Computed values

ordered Ba0.25Sr0.75MnO3 (No. 187) by r²SCAN+U and HSE06 (remark: signs depend on the cell's orientation) -> piezoelectric coefficient d22 0.8 pC/N
ordered SnSe0.5S1.5 (No. 6) by r²SCAN+rVV10 and r²SCAN (remark: signs depend on the cell's orientation) -> piezoelectric coefficient d31 0.0 pC/N, piezoelectric coefficient d32 0.8 pC/N, piezoelectric coefficient d33 -0.8 pC/N, piezoelectric coefficient d35 3.2 pC/N
BiTeI (No. 156) by r²SCAN+rVV10 and r²SCAN (remark: signs depend on the cell's orientation) -> piezoelectric coefficient d15 23.1 pC/N, piezoelectric coefficient d22 -11.0 pC/N, piezoelectric coefficient d31 -1.0 pC/N, piezoelectric coefficient d33 -9.2 pC/N
langasite Ba3Fe3TaSi2O14 by r²SCAN+U and HSE06 (remark: signs depend on the cell's orientation) -> piezoelectric coefficient d11 -6.8 pC/N, piezoelectric coefficient d14 2.2 pC/N
sodalite-type Sr4Al6O12Se by DFT-r2SCAN (remark: signs depend on the cell's orientation) -> piezoelectric coefficient d14 12.1 pC/N
Cu3POSe3 (No. 8) by DFT-r2SCAN (remark: signs depend on the cell's orientation) -> piezoelectric coefficient d31 5.6 pC/N, piezoelectric coefficient d32 -1.8 pC/N, piezoelectric coefficient d33 3.7 pC/N, piezoelectric coefficient d35 -4.5 pC/N
SiO2 (No. 20) by DFT-r2SCAN (remark: signs depend on the cell's orientation) -> piezoelectric coefficient d14 0.3 pC/N, piezoelectric coefficient d25 4.8 pC/N, piezoelectric coefficient d36 -1.7 pC/N
CuInAl4Se8 (C2) by DFT-r2SCAN (remark: signs depend on the cell's orientation) -> piezoelectric coefficient d34 -3.4 pC/N, piezoelectric coefficient d36 -0.7 pC/N